We ran HISS on the (100) surface of tetragonal Be2Y2SiO7 (space group #113) (10.9 Å slab) and found that its electron affinity is 1.17 eV. When the (110) surface of zinc-blende AlAs (space group F-43m) (8.0 Å film) is calculated with r2SCAN meta-GGA, the electron affinity is 4.14 eV. When AlAs (F-43m) is measured, the electron affinity is 3.5 eV (300 K). We ran r2SCAN meta-GGA on the (11-20) surface of rhombohedral CdInPS (space group #160) (4.1 Å slab) and found that its electron affinity is 3.54 eV. When the (11-20) surface of LiBa2AgP2 (space group P-6m2) (11.1 Å film) is calculated with rev-vdW-DF2, the electron affinity is 2.96 eV. When the (100) surface of tetragonal K3VO4 (space group #121) (5.6 Å slab) is calculated with r2SCAN meta-GGA, the electron affinity is 0.46 eV. We ran HLE16 on a (001)-cut slab of CaO2 (roughly 14 angstroms thick) and found that its electron affinity is 2.86 eV. When the (11-20) surface of TlSbTeO6 (space group P312) (5.3 Å film) is calculated with EV93, the electron affinity is 3.66 eV. When the (100) surface of orthorhombic SrSn2Te3 (space group #71) (9.1 Å slab) is calculated with BLYP, the electron affinity is 2.92 eV. We ran DFT (PBEsol) on the (001) surface of orthorhombic RbMnO4 (space group #62) (7.6 Å slab) and found that its electron affinity is 5.25 eV. We ran HSE12 on the (010) surface of Al3BNP3 (space group Cm) (5.2 Å film) and found that its electron affinity is 4.71 eV. We ran HSE06 hybrid DFT on the (110) surface of tetragonal Na3BrI2 (space group #139) (9.4 Å slab) and found that its electron affinity is 1.89 eV. When the (010) surface of monoclinic ordered Mg0.5Hg0.5S (space group #8) (6.2 Å slab) is calculated with r2SCAN meta-GGA, the electron affinity is 3.92 eV. We ran rev-vdW-DF2 on a freestanding sheet of rhombohedral InSbGeTe4 (space group #160) (1-layer-thick film) (remark: doubtful) and found that its electron affinity is 5.08 eV. When a freestanding sheet of monoclinic ordered MoSe1.5Te0.5 (space group #10) (N = 2 layers) is calculated with HSE12s, the electron affinity is 3.62 eV. When the (111) surface of cubic Sr2RuH6 (space group #225) (13.0 Å slab) is calculated with DFT-LDA, the electron affinity is 1.16 eV. We ran HISS on the (001) surface of triclinic Cd2CuP2O8 (space group #2) (6.5 Å slab) and found that its electron affinity is 3.73 eV. When the (001) surface of SrPo (space group Fm-3m) (16.9 Å film) is calculated with v2-sregTM, the electron affinity is 2.68 eV. We ran DFT (PBEsol) on the (010) surface of monoclinic Mg2C3 (space group #12) (14.0 Å slab) and found that its electron affinity is 2.55 eV. When the (010) surface of orthorhombic Rb2LiAs (space group #63) (16.4 Å slab) is calculated with HSE06 hybrid DFT, the electron affinity is 2.11 eV. We ran sX-LDA on the (11-20) surface of rhombohedral Rb4BeP2 (space group #166) (14.4 Å slab) and found that its electron affinity is 2.13 eV. When a freestanding sheet of trigonal CdI2 (space group #164) (N = 4 layers) is calculated with r²SCAN+D3(BJ), the electron affinity is 3.88 eV. When the (110) surface of monoclinic PbSbO2I (space group #11) (11.0 Å slab) is calculated with HSEsol, the electron affinity is 3.31 eV. We ran DFT (PBEsol) on the (100) surface of orthorhombic MgPb2SSe2 (space group #44) (8.1 Å slab) and found that its electron affinity is 3.31 eV. We ran optPBE-vdW on the (001) surface of CdHfF6 (space group Fm-3m) (12.6 Å film) and found that its electron affinity is 4.73 eV. We ran DFT (PBEsol) on the (100) surface of Ga4P3Sb (space group I-42m) (14.0 Å film) and found that its electron affinity is 4.47 eV. When a freestanding sheet of TaWReS6 is calculated with r2SCAN meta-GGA, the electron affinity is 4.54 eV. When a (100)-cut slab of BaCuSF (approx. thickness 8 Å, Cl instead of the outermost F) is calculated with HLE17, the electron affinity is 3.44 eV. We ran PBEsol+D3 on the (010) surface of monoclinic ordered Cd0.4Zn0.6Se0.4Te0.6 (space group #8) (4.3 Å slab) and found that its electron affinity is 3.04 eV. When the (001) surface of VNbO4 (space group P2/c) (7.5 Å film) is calculated with v2-sregTM, the electron affinity is 4.49 eV. When the (11-20) surface of rhombohedral ordered AlP0.6As0.2Sb0.2 (space group #160) (4.0 Å slab) is calculated with HSE06 hybrid DFT, the electron affinity is 3.53 eV. When a F substitutional on Cl in a sheet of CdClI (1 out of 12) is calculated with r2SCAN meta-GGA (remark: doubtful), the electron affinity is 3.38 eV. We ran HSE06 hybrid DFT on the (100) surface of orthorhombic TiNbO4 (space group #51) (3.9 Å slab) (remark: doubtful) and found that its electron affinity is 3.55 eV.